First-principles data

SevenNet-l3i5 (machine-learned potential) run on orthorhombic Cs4Au2AsBi (Amm2), tin substitutional on bismuth, 1 in every 4 substituted finished: substitutional energy = 0.61 eV
DFT-PBEsol run on Ca3Ni7B2 (C2/m), Fe substituting for Ni (12-fold site), 1 in 21 finished: DOS near EF (about ±0.4 eV) = 0.489 states/eV per atom, DOS spin polarization near EF = -13.58 %, net spin magnetization integrated over the cell = 1.61 μ_B, largest atomic spin magnetic moment = 1.508 μ_B
DFT-r2SCAN run on tetragonal NiPdPtMo (P4mm), (110)-oriented surface, 7.7 Å slab finished: surface energy γ = 2.35 J/m²
v2-sregTM run on Mo6TlS8 (R-3), Cl substituting for S (3-fold site), 1 in 16 finished: DOS near EF (about ±0.4 eV) = 0.570 states/eV per atom
DFT-PBEsol run on NiCoBaP2, (100) thin film, ≈8 Å thick, Ba → Eu substitution at the outermost Ba sites finished: DOS near EF (about ±0.2 eV) = 0.753 states/eV per atom, DOS spin polarization near EF = 22.35 %, largest atomic spin magnetic moment = 6.761 μ_B
MACE-MPA-0 (machine-learned potential) run on orthorhombic SrO2 (Immm), (010)-oriented surface, 10.9 Å slab finished: surface energy γ = 0.91 J/m²
PET-OMAD-S (machine-learned potential) run on hexagonal Pd6Ca2Ge3 (P-62m) finished: formation energy per atom = -0.65 eV per atom
DD-RSH-CAM run on orthorhombic TiZn2O4 (Imma) finished: calculated maximum bandgap in the neighbourhood of the Fermi energy = 4.444 eV, calculated highest occupied to lowest unoccupied eigenvalue gap = 4.444 eV [experiment: TiZn2O4 (cubic inverse spinel, Fd-3m): optical gap 3.56 eV (direct Tauc plot, phase assigned within multiphase powder, diffuse reflectance Tauc plot)]